crystal; space group; functional; result
BaHf(PO₄)₂; P3̄; DFT-r2SCAN; "electron occupation of the 5p subshell per barium atom 6.0; DOS-weighted average of E − E_VBM over occupied Ba 5p states -10.23 eV; electron occupation of the 5d subshell per hafnium atom 1.7; DOS-weighted average of E − E_VBM over occupied Hf 5d states -4.16 eV; electron occupation of the 3p subshell per phosphorus atom 1.0; DOS-weighted average of E − E_VBM over occupied P 3p states -4.83 eV"
Cs₈As₂Te; Immm; r²SCAN+rVV10; cell volume per atom 45.1 Å³ per atom
Pt₃GaB; R32; DFT-r2SCAN; "intensity reflection coefficient at 450 nm 52 %; intensity reflection coefficient at 550 nm 60 %; intensity reflection coefficient at 633 nm 61 %; intensity reflection coefficient at 650 nm 61 %"
Pb₂PuO₅; C2/m; DFT-HSE06; theoretical bandgap 2.46 eV
KUSiO₅; C2/c; r²SCAN+U; "electron effective mass at 3° from the c axis 2.4 m₀; me* along b 8.3 m₀; effective electron mass at 3° to the a* axis 15 m₀"
BaSr7Nb8O24; Pm-3m; DFT-r2SCAN; "unscreened Drude plasma frequency ħω_p 4.73 eV; energy of the lowest plasmon mode 2.22 eV; energy width of the transparent range above the plasmon 0.53 eV; plasmonic figure of merit −ε′/ε″ at 633 nm 5.0; absorptance averaged over the solar spectrum in the opaque limit 34 %; luminous transmittance of a 10 nm thick film 97 %"
ordered Mg₀.₅Zn₀.₅O; R3̄m; DFT-r2SCAN; "elastic shear modulus 92.3 GPa; Young's modulus (Y) 236 GPa; Poisson's ratio σ 0.28; density ρ 5.31 g/cc; K 179 GPa; universal anisotropy index A^U 0.66"
Sc₄CoPdCu₂; R3̄m; DFT-r2SCAN; "elastic stiffness constant C11 161 GPa; elastic stiffness constant C12 73.6 GPa; elastic stiffness constant C13 67.7 GPa; elastic stiffness constant C33 161 GPa; elastic stiffness constant C44 40.5 GPa; elastic stiffness constant C14 -7.8 GPa"